Computed values

| Compound | Symmetry | System | Functional | Remark | ²⁹Si Fermi contact term [MHz] | A_dip(²⁹Si) (A∥ = A_iso + 2A_dip) [MHz] |
|---|---|---|---|---|---|---|
| 4H-SiC | P63mc | B on Si's site next to Sc on Si's site, 4H polytype, charge -1, spin 1/2, on the hexagonal site of Si and the quasi-cubic site of Si, about Cs symmetry, nucleus: Si with 4 C at 1.87 to 1.90 Å, 1.88 Å from the atom with the most spin, mean of 2 alike | hybrid DFT (HSE06) | the isotropic part lacks core polarization | 30.2 | 0.36 |